DFT results

a free-standing (011) film of 8 cation layers cut from monoclinic (P21/c) HfO2, with 3 HCl taken up on each face per 37 Å² cell by r2SCAN+rVV10 (remark: not checked against measurements) → surface energy (mean of both faces, relative to the crystal and free HCl at 0 K) -0.2 J/m2, energy relative to the bulk monoclinic (P21/c) phase and free HCl at 0 K -63.9 meV per cation, energy change from the bare film (per HCl taken up, negative if favorable) -1.709 eV
zb-GaN:Ca,Hf with Ca on 4.17% and Hf on 4.17% of cation sites, stress-free, one quasi-random Ga44Ca2Hf2N48 cell by r2SCAN (remark: the same calculation in HSE06 missed its lab check) → theoretical band gap (counting any defect levels) 1.6 eV
Si dangling bond back-bonded to three C atoms near the interface of SiO2 on the polar (0001) and (000-1) faces of 4H-SiC, 0.8 Å into the 4H-SiC from interface 1, the Si face, (0001), of 4H-SiC against SiO2 by HSE06 (remark: one site in one model) → net spin moment (charge state +1) 0.00 μB, length of the Si atom's shortest bond, to C (charge state +1) 1.813 Å, intrinsic atomic orbital (IAO) charge of the Si atom (charge state +1) 1.18 e
gas-phase dissociation SiI(NMe2) → Si(NMe2) + I by B2GP-PLYP-D3(BJ)//ωB97X-D3(BJ) (remark: not checked against measurements) → bond dissociation energy at 0 K 3.01 eV
Ruddlesden-Popper Ba4Sn3O10, stress-free by HSE06 on r2SCAN+rVV10 geometries (remark: not checked against measurements) → energy relative to 3 perovskite BaSnO3 + 1 rock-salt BaO -467.8 meV per formula unit
Zr adatom on free-standing graphene with a divacancy having 4 edge C atoms substituted by O by HSE06+rVV10 on r2SCAN+rVV10 geometries (remark: the same calculation in r2SCAN+rVV10 missed its lab check) → energy relative to the free atom (at the transition state for passing through) -3.97 eV, energy relative to an adatom on the pristine sheet (at the transition state for passing through) -1.96 eV
the aqueous cleavage of the Si-O bond of Si(OSi(OH)3)(OH)2-OSi(OH)3 (a cluster model of SiO2) by water, 3 further explicit waters, in pure water, an alternative to the lowest path found, associative path by ωB97M-V/SMD//B3LYP-D4 (remark: this method missed its lab check) → Gibbs energy barrier at 25 °C (largest rise from the reactants or any minimum reached first) 82.5 kJ/mol
vapor-phase elimination of atomic I from FeI(CO)3 to give Fe(CO)3 by ωB97M-V//ωB97X-D3(BJ) (remark: not checked against measurements; a ground state's spin is unsure) → bond dissociation energy at 0 K 2.49 eV
beta-Si3N4 (0001) surface, 6.0 NH2/nm² + 6.0 NH/nm², reaction N-HfCl3* + NH3 → N-HfCl2(NH2)* + HCl (co-reactant's ligand exchange; following N-H* + HfCl4 → N-HfCl3* + HCl; the grafted Hf is bonded to one N and three NH2 of the surface), 1.50 nm² cell by rev-vdW-DF2//r2SCAN+rVV10 (remark: not checked against measurements) → adsorption energy before reaction (negative if bound) -0.51 eV, reaction energy (from the separated reactants to the separated products) 1.14 eV, reaction energy (from the separated reactants to the adsorbed products, before desorption) 0.61 eV, desorption energy of the gaseous product 0.53 eV
gas-phase dissociative ionization e⁻ + SbCl2(NHMe) → SbCl(NHMe) + Cl⁺ + 2 e⁻ by r2SCAN-D4//ωB97X-D3(BJ) (remark: not checked against measurements) → thermochemical threshold energy at 0 K 16.54 eV
amorphous In-Ga oxide (In:Ga = 1:1), O atom (bonded to 3 In; 2.98 Å from the defect) at interstitial H (charge -1; as a hydroxyl; nearest metals Ga at 2.5 Å, In at 2.6 Å, In at 2.8 Å, In at 2.9 Å and In at 3.0 Å) by r2SCAN (remark: such values missed their lab check; a learned potential made the glass; metals trap two of the electrons, and in HSE06 such forms are almost never as stable as charge +1; includes a lasting rearrangement of the glass) → quadrupole coupling C_Q of ¹⁷O 3.43 MHz, field-gradient asymmetry η 0.51
substitutional N at the O site in a-InGaZnO with In:Ga:Zn = 2:1:3, at an O site originally bonded to Zn at 1.85 Å, Zn at 2.10 Å, In at 2.15 Å by DD-PBE0 (remark: a learned potential made the glass; not checked against measurements, and a related check on crystals missed; one site in one model) → reaction energy of filling the O vacancy (negative if favourable) (from ½N2, charge 0 when empty and -1 when filled, Fermi level at the conduction band minimum) 1.00 eV, reaction energy of filling the O vacancy (negative if favourable) (from ½N2, charge +2 when empty and -1 when filled, Fermi level at the conduction band minimum) 0.48 eV
tetragonal P42/nmc Hf0.5Zr0.5O2, clamped to the polar phase's (001) plane at +1% biaxial strain, in its own lowest orientation, one quasi-random Hf16Zr16O64 cell by PBEsol (remark: not checked against measurements) → theoretical band gap 4.3 eV
Sr-doped monoclinic HfO2 (P21/c) with Sr on 3.12% of cation sites and charge-compensating vacancies on 1.56% of O sites, clamped to the polar phase's (111) plane at 0% biaxial strain, in its own lowest orientation, one quasi-random Hf31SrO63 cell by HSE06 on r2SCAN+rVV10 geometries (remark: not checked against measurements; the monoclinic phase is strongly distorted) → theoretical band gap (counting any defect levels) 5.4 eV
AB-type thermal ALD process for Rh on Rh(111) (A = Rh(cod)Cp, B = (CH3)2NNH2), doses: 10 Pa for 2 s then 100 Pa for 10 s, with 5 s purges, cod: 1,5-cyclooctadiene by a mean-field microkinetic model on rev-vdW-DF2 (worse than guessing on published processes) (remark: this model missed its lab check; the model has no sink for the precursor's carbon, so any that stays limits growth; no growth of Rh, with solid C favoured; that may be false, as this functional puts deposition too far uphill) → net Rh growth per cycle (100 °C) 0.00 atoms/nm², net Rh growth per cycle (200 °C) 0.00 atoms/nm², net Rh growth per cycle (300 °C) 0.00 atoms/nm², net Rh growth per cycle (400 °C) 0.031 atoms/nm²
gas-phase reaction Cr(CO)5(OH2) → Cr(CO)5 + H2O by a collision-limit estimate on ωB97M-V//PBE0-D3(BJ) (remark: not checked against measurements; a structure keeps a stray imaginary mode) → log10 of an upper bound on the high-pressure rate constant in s⁻¹ (200 °C) 8.8, log10 of an upper bound on the high-pressure rate constant in s⁻¹ (300 °C) 10.2, log10 of an upper bound on the high-pressure rate constant in s⁻¹ (400 °C) 11.1
otherwise H-covered Si(001)-2×1, band of the antisymmetric Si-Cl stretch of Cl bonded to Si (one mode per cell) at the reacting site after the step SiCl2(g) → SiCl2* (at the two atoms of one dimer (bare Ge and bare Ge)), 2.4 nm² cell by r2SCAN+rVV10 (remark: the product may have lower forms) → mean length of the stretching bonds 2.049 Å, Cartesian force constant between the bond's two atoms (along the bond) 14.9 eV/Å²
OH-covered Cu2O(100) (5.6 bridging OH per nm²), a model for native Cu oxide, inhibitor layer of butylphosphonic acid (bound by BuPO3H2 + OH* → PC4H10O3* + H2O), 1.43 nm² cell by HSE06-D3(BJ)//r2SCAN+rVV10 (remark: r2SCAN+rVV10 missed its lab check on layers' densities and losses) → reaction energy per added molecule (from 0 to 0.7 per nm²) -1.17 eV, reaction energy per added molecule (from 0.7 to 1.4 per nm²) -1.74 eV, reaction energy per added molecule (from 1.4 to 2.1 per nm²) -1.30 eV, reaction energy per added molecule (from 2.1 to 2.8 per nm²) -1.61 eV, reaction energy per added molecule (from 2.8 to 3.5 per nm²) -1.56 eV, reaction energy per added molecule (from 3.5 to 4.2 per nm²) -1.56 eV
melt-quenched amorphous InGaZnO4 (quench rate 270 K/ps), O atom (bonded to 2 Ga and 1 Zn; 3.68 Å from the defect) at an O vacancy (charge +2; the missing O was bonded to 2 Ga and 1 Zn; nearest metals Ga at 2.1 Å, Ga at 2.7 Å, Zn at 2.7 Å, Ga at 3.4 Å and Zn at 3.9 Å) by r2SCAN (remark: not checked against measurements; a learned potential made the glass; without the cell's charged background, about 0.2 eV higher per unit of positive charge; with the core hole its sign may differ) → initial-state O 1s binding-energy shift (relative to its element's mean in the defect-free film) -0.03 eV, initial-state O 1s binding-energy shift (relative to the same atom without the defect) 0.04 eV
freestanding Hf0.5Zr0.5O2 membrane with (110) faces and 6 cation layers, derived from the tetragonal P42/nmc polymorph, indexed on a 3.6 × 3.6 × 5.2 Å cell, Hf and Zr in alternate planes, with 2 H2O taken up on each face per 26 Å² cell by one-shot HSE06 on r2SCAN+rVV10 orbitals and geometries (remark: not checked against measurements; it may have no barrier to the lower form; only metastable) → energy relative to the bulk monoclinic (P21/c) phase and free H2O at 0 K 91.8 meV per cation
the gas-phase abstraction Zn(C2H5)2 + OH → Zn(C2H4)(C2H5) + H2O by CCSD(T)//ωB97X-D3(BJ) → reaction enthalpy at 298 K -104.9 kJ/mol
a vacancy of B beside an adatom of H in free-standing monolayer h-BN by r2SCAN+rVV10 + spin-orbit coupling (remark: such values missed their lab check) → transition level above valence band (0/-1) 1.91 eV, transition level relative to the vacuum level (0/-1) -4.14 eV
zb-GaN:Ca,Ge with Ca on 16.7% and Ge on 16.7% of cation sites, stress-free, one quasi-random Ga32Ca8Ge8N48 cell by r2SCAN (remark: not checked against measurements) → energy relative to the wurtzite phase 31.5 meV per formula unit
an extra Tl atom in hydrogenated amorphous silicon nitride (SiN:H) with 20% H, mean over cells' lowest sites by DD-PBE0 on r2SCAN geometries (remark: not checked against measurements; the glass is a bond-switching model; the guest binds to a flaw of the glass in some cells) → transition level above valence band (+3/+1) 1.64 eV, transition level above valence band (+1/0) 4.11 eV